Computed values

| Formula | Symmetry | System | Functional | Remark | Transverse orbital magnetoresistance Δρ/ρ (averaged over three axes, with field times mean free path at 100 T nm) [%] | Transverse orbital magnetoresistance Δρ/ρ (averaged over three axes, with field times mean free path at 1000 T nm) [%] | Longitudinal orbital magnetoresistance Δρ/ρ (averaged over three axes, with field times mean free path at 100 T nm) [%] | Longitudinal orbital magnetoresistance Δρ/ρ (averaged over three axes, with field times mean free path at 1000 T nm) [%] |
|---|---|---|---|---|---|---|---|---|
| LuOs3B2 | P6/mmm | r2SCAN structure | PBEsol + Boltzmann transport with a constant mean free path | not checked against measurements | 2.2 | 44 | 1.2 | 18 |